First-principles data

r²SCAN+D4 run on AuSrBa2 (space group P4/mmm) finished: density of states within about 0.4 eV of the Fermi level = 0.984 states/eV per atom
OFR2 run on LaZnHfAs3 (space group P21/m), neutral As vacancy (next to 2 Hf, 3 La and 1 Zn), 24-atom cell finished: density of states within about 0.4 eV of the Fermi level = 0.190 states/eV per atom
PBEsol run on Rh3YP (space group I4mm), Ag_Rh center (12-fold site), 1 in 15 finished: density of states within about 0.4 eV of the Fermi level = 0.531 states/eV per atom
TM run on ordered Hf0.2Ti0.8N (space group I4/mmm), Zr_Hf center, 1 in 5 finished: density of states within about 0.4 eV of the Fermi level = 0.417 states/eV per atom
LDA run on Cu4Sc3Y (space group P4/mmm), Hf_Sc center (site 1 of 3), 1 in 12 finished: density of states within about 0.4 eV of the Fermi level = 0.876 states/eV per atom
LDA run on NiMn2Ge (space group P4/mmm), neutral H_i center, 32-atom cell finished: density of states within about 0.4 eV of the Fermi level = 0.863 states/eV per atom, spin polarisation near the Fermi level = -37.68 %, net spin moment of the cell = 48.6 μB, largest spin moment on one atom = 3.171 μB
HSE06 run on GaRuMg2 (space group P63/mmc), Mn_Ru center, 1 in 8 finished: density of states within about 0.4 eV of the Fermi level = 0.453 states/eV per atom, spin polarisation near the Fermi level = -1.02 %, net spin moment of the cell = 3.603 μB, largest spin moment on one atom = 4.350 μB
r2SCAN run on Zn8MoTa3 (space group P3m1), neutral V_Zn center (site 3 of 4), 36-atom cell finished: density of states within about 0.4 eV of the Fermi level = 0.436 states/eV per atom
PBEsol run on Zn3Pd2Ti (space group P4mm), Li_Zn center (next to 5 Pd, 1 Ti and 8 Zn), 1 in 12 finished: density of states within about 0.4 eV of the Fermi level = 0.561 states/eV per atom, spin polarisation near the Fermi level = 2.88 %, largest spin moment on one atom = 0.477 μB
rMGGAC run on Al8RuOs2Fe (space group Pm) finished: density of states within about 0.4 eV of the Fermi level = 0.281 states/eV per atom, spin polarisation near the Fermi level = 9.11 %, largest spin moment on one atom = 1.922 μB
PBEsol run on beta-W, Si_W center (12-fold site), 1 in 32 finished: density of states within about 0.4 eV of the Fermi level = 0.488 states/eV per atom
r²SCAN+rVV10 run on Al2Nb2Hf (space group P4/mbm), Hg_Al center, 1 in 12 finished: density of states within about 0.4 eV of the Fermi level = 0.660 states/eV per atom
LDA run on Cu2SnTe3 (space group Cm), Zn substituting for Cu, 1 in 10 finished: density of states within about 0.4 eV of the Fermi level = 0.336 states/eV per atom
GAM run on Y2InSn2 (space group P4/mbm) finished: density of states within about 0.4 eV of the Fermi level = 0.527 states/eV per atom
EV93 run on Al2CuPt2Ru (space group P-4m2) finished: density of states within about 0.4 eV of the Fermi level = 0.705 states/eV per atom
HSE06 run on CuIrMo6 (space group Pm-3), neutral Mo_Ir center, 32-atom cell finished: density of states within about 0.4 eV of the Fermi level = 0.752 states/eV per atom
PBEsol run on InPt4Fe3 (space group Pmmm) finished: density of states within about 0.4 eV of the Fermi level = 0.714 states/eV per atom, spin polarisation near the Fermi level = -47.31 %, largest spin moment on one atom = 3.008 μB
r2SCAN run on NiRh2Sc (space group P4/mmm), Ag_Rh center, 1 in 16 finished: density of states within about 0.4 eV of the Fermi level = 0.985 states/eV per atom
r2SCAN run on PtNbS4 (space group P-3m1), Cl_S center (next to 3 Nb), 1 in 16 finished: density of states within about 0.4 eV of the Fermi level = 0.306 states/eV per atom
MS2 run on AlInCu (space group Ima2) finished: density of states within about 0.4 eV of the Fermi level = 0.341 states/eV per atom
HSE06 run on Cu4Ni4Ca3 (space group I-42m), Fe_Cu center, 1 in 12 finished: density of states within about 0.4 eV of the Fermi level = 0.281 states/eV per atom, spin polarisation near the Fermi level = -7.66 %, net spin moment of the cell = 5.245 μB, largest spin moment on one atom = 3.252 μB
r²SCAN-L run on ZnAuYLa (space group F-43m), Ag_Au center, 1 in 8 finished: density of states within about 0.4 eV of the Fermi level = 0.933 states/eV per atom
HSE06 run on B2 AlPd, Cd_Pd center, 1 in 16 finished: density of states within about 0.4 eV of the Fermi level = 0.268 states/eV per atom
SCAN+rVV10 run on rock-salt HfN, As_N center, 1 in 27 finished: density of states within about 0.4 eV of the Fermi level = 0.291 states/eV per atom
optB88-vdW run on CuAuRh2Mg4 (space group R-3m), neutral V_Rh center, 32-atom cell finished: density of states within about 0.4 eV of the Fermi level = 0.402 states/eV per atom
r²SCAN+rVV10 run on In3IrCa3Ge2 (space group P31m) finished: density of states within about 0.4 eV of the Fermi level = 0.488 states/eV per atom
PBEsol run on Sn5Ge8C (space group Cm), neutral Ge vacancy (site 7 of 8), 42-atom cell finished: density of states within about 0.4 eV of the Fermi level = 0.238 states/eV per atom
r2SCAN run on Sn3Au2 (space group P63/mmc) (remark: doubtful) finished: density of states within about 0.4 eV of the Fermi level = 0.374 states/eV per atom
r2SCAN run on La2AuZnSi2 (space group P-6m2), neutral Au vacancy, 24-atom cell finished: density of states within about 0.4 eV of the Fermi level = 0.630 states/eV per atom
PBEsol run on Al3AgAu4Ca2 (space group C222), In_Al center (5-fold site), 1 in 9 finished: density of states within about 0.4 eV of the Fermi level = 0.410 states/eV per atom
r2SCAN run on Co3Ag3Cu2 (space group R3m), Mn substituting for Cu (next to 6 Co and 6 Cu), 12.5% Mn finished: density of states within about 0.4 eV of the Fermi level = 0.547 states/eV per atom, spin polarisation near the Fermi level = -51.89 %, net spin moment of the cell = 26.43 μB, largest spin moment on one atom = 3.752 μB
HSE06 run on Sc2LaNO2 (space group P-3m1), neutral V_N center, 24-atom cell finished: density of states within about 0.4 eV of the Fermi level = 0.270 states/eV per atom